Formula, Space group, System, Theory, Remark, Result, experiment
CFTSe(101) surface, "I4̄2m, no. 121", "outermost layer Sn, subsurface Se, from the bulk band edges", hybrid DFT (HSE06), -, valence band maximum below the vacuum level 5.12 eV, -
Al1 Fe1 Si2(100) surface, "Cmcm, no. 63", "outermost layer Al1 Fe1 Si2, subsurface Al1 Fe1 Si2", DFT (r2SCAN), -, specific surface energy 1.96 J/m², -
niobium disulfide, "P6̄m2, no. 187", -, r2SCAN+rVV10, -, monolayer thickness t (top to bottom atomic plane) 3.12 Å; relaxation strain of the exfoliated layer 0.0 %; centre-to-centre layer separation in the crystal 6.09 Å; shortest interlayer contact 3.51 Å, -
orthorhombic Sr2Si, Pnma, P on Si's site, r2SCAN with HSE06 band edges, further charges may be stable, (+/0) charge transition level above the VBM 0.81 eV; (+/0) charge transition level below the CBM 0.01 eV, -
HfZrO4, Pc, "La on Zr's site next to W on Hf's site, an ordered alloy", DFT (r2SCAN), some electrons of La_Zr–W_Hf(-4) may be the host's own; some electrons of W_Hf(-3) may be the host's own, "association energy ((La(Zr)–W(Hf))⁴⁻ formed from La(Zr)⁻ + W(Hf)³⁻, energy cost of separating the pair) -0.09 eV", -
palladium diselenide, "P2₁/c, no. 14", -, r2SCAN+rVV10, -, area-normalized exfoliation energy 26.7 meV/Å²; exfoliation energy 150 meV atom⁻¹; ionisation energy of the monolayer 5.61 eV; electron affinity EEA of the free-standing monolayer 4.00 eV, -
Ca1 Cu1 N1, "P4₂/mmc, no. 131", point defect Cuᵢ, r2SCAN with HSE06 band edges, -, (+/0) charge transition level above the VBM 1.37 eV; (+/0) charge transition level below the CBM 0.01 eV, -
karrooite (magnesium dititanate), "Cmcm, no. 63", point defect Ni(Mg), r2SCAN with HSE06 band edges, further charges may be stable, (3+/2+) charge transition level above the VBM 0.44 eV; (3+/2+) charge transition level below the CBM 4.04 eV; (2+/+) charge transition level above the VBM 1.01 eV; (2+/+) charge transition level below the CBM 3.47 eV; (+/0) charge transition level above the VBM 1.76 eV; (+/0) charge transition level below the CBM 2.72 eV, -
B1 Ba3 O3 P1, "P6₃/mmc, no. 194", "point defect F(O), at the defect's most favorable μ limit", r2SCAN with HSE06 band edges, -, formation energy with the Fermi level at midgap 1.44 eV, -
Al₀.₇₅In₀.₂₅N, "P6₃mc, no. 186", substitutionally disordered alloy, DFT (r2SCAN), -, E_mix 53.1 meV atom⁻¹; alloy interaction parameter 0.566 eV per shared site; crystal density 4.53 g cm⁻³; excess volume relative to Vegard's law -0.2 %, -
Cs2Ni3S4, P63/mmc, interstitial S, r2SCAN+rVV10 with HSE06 band edges, further charges may be stable, unpaired-electron count n_unp at a net charge of 0 0.00; unpaired-electron count n_unp at a net charge of -1 1, -
vanadium pentoxide, "C2/m, no. 12", "point defect Vac(O), Wyck. 4i, x/a = 0.15, y/b = 0, z/c = 0.48", r2SCAN+rVV10 with HSE06 band edges, further charges may be stable, "PL FWHM (300 K, hole capture, initial charge +1) 0.59 eV", -
1T-hafnium diselenide, -, "point defect O(Se), at the defect's most favorable μ limit", r2SCAN+rVV10 with HSE06 band edges, -, formation energy with the Fermi level at midgap 0.63 eV, -
ordered Hf₀.₇₅Ti₀.₂₅N(0001) surface, "R3̄m, no. 166", "outermost layer a half-occupied layer of Ti, subsurface N", DFT (r2SCAN), -, work function φ 3.70 eV, -
tetragonal germanium dioxide, -, "point defect V(O)⁰, O-rich chemical potentials", DFT (r2SCAN), -, defect formation energy 5.05 eV, -
IGZO, "P2/m, no. 10", "Fᵢ-Hᵢ complex, ordered alloy structure", PBE0, F_i–H_i(+2) is lower with its parts further apart; the host may rearrange around F_i–H_i(+2); F_i(+1) can rearrange into a lower defect; F_i can rearrange into a lower defect, "association energy ((Fᵢ–Hᵢ)²⁺ formed from Fᵢ⁺ + Hᵢ⁺, energy cost of separating the pair) 0.03 eV", -
CoNi5, C2/m, "(100) surface, ending in 2 Ni over CoNi", DFT (r2SCAN), -, work function φ 4.75 eV, -
Ba1 Co1 La2 S5(101) surface, "I4/mcm, no. 140", "outermost layer a half-occupied layer of S, subsurface La, from the bulk band edges", DFT (r2SCAN), -, conduction band minimum below the vacuum level 4.33 eV, -
lithium cyanamide, "I4/mmm, no. 139", point defect Cd(Li), r2SCAN with HSE06 band edges, -, (+/-) charge transition level above the VBM 3.08 eV; (+/-) charge transition level below the CBM 1.82 eV, -
F6 Ni3 O6 Sb4(110) surface, "I4̄3m, no. 217", "outermost layer a half-occupied layer of Ni₂F₂, subsurface Sb, from the bulk band edges", r2SCAN+U, -, conduction band minimum below the vacuum level 2.78 eV, -
As1 Te3 V3(112̄0) surface, "P6₃/m, no. 176", "outermost layer Te, subsurface Te, VTe and V", DFT (r2SCAN), -, specific surface energy 0.70 J/m², -
Ag3 N5 O6(110) surface, "Cmc2₁, no. 36", "outermost layer O, subsurface O, N (out of AgNO), AgO (out of AgNO) and AgNO₂, from the bulk band edges", hybrid DFT (HSE06), -, valence band maximum below the vacuum level 7.19 eV, -
β-Ga2O3, C2/m, "Cl on O's site, site 4i at 0.16 0 0.61", hybrid DFT (HSE06), further charges may be stable, (+/0) charge transition level above the VBM 4.18 eV; (+/0) charge transition level below the CBM 0.03 eV, -
β-Mn-type Mo₃Al₂C, -, cobalt dissolved at low concentration, DFT (r2SCAN), it replaces Al, solution energy referenced to the solute chemical potential at saturation 0.08 eV; solute relaxation volume -3.4 Å³ per solute atom; magnetic moment m of the solute 0.7 μ_B, -
tungsten diselenide(0001) surface, "P6̄m2, no. 187", "outermost layer Se, subsurface W, Se, Se, W, Se and Se, from the bulk band edges", hybrid DFT (HSE06), -, valence band maximum below the vacuum level 5.23 eV, "WSe2 (P63/mmc): ionisation energy 5.3 eV ((0001) face, photoemission)"
CH₃N₅OZn(100) surface, "Pbcm, no. 57", "outermost layer H, subsurface O", r2SCAN+rVV10, -, displacement of surface hydrogen atoms away from the middle of the slab 0.04 Å, -
L10 platinum manganese, -, "point defect V(Pt)⁰, Pt-rich chemical potentials", DFT (r2SCAN), -, defect formation energy 2.47 eV, -
anti-K2NiF4-type Ca₄Sb₂O(101) surface, -, "outermost layer Ca, subsurface Sb, from the bulk band edges", hybrid DFT (HSE06), -, conduction band minimum below the vacuum level 1.81 eV, -
O1-NiO2, P-3m1, "(0001) surface, ending in O over Ni", r2SCAN+U+rVV10, -, cleavage energy Ecl 25.0 meV/Å²; mean tensile surface stress (τ11 + τ22)/2 0.2 N/m, -
1T-hafnium disulfide, "P3̄m1, no. 164", "point defect Al(Hf), at the defect's most favorable μ limit", r2SCAN+rVV10 with HSE06 band edges, further charges may be stable, formation energy with the Fermi level at midgap 0.79 eV, -
ordered W₀.₇₅Mo₀.₂₅, "P4/mmm, no. 123", "point defect V(W)⁰, 2e site (0, 0.5, 0.5), under W-rich conditions", DFT (r2SCAN), -, defect formation energy 3.49 eV, -
As1 Ge1 P1 Zn1, "Cc, no. 9", "point defect Al(Zn), at the defect's most favorable μ limit", r2SCAN with HSE06 band edges, -, E_form at the VBM (q = +1) -0.22 eV; E_form at the VBM (q = 0) 1.37 eV, -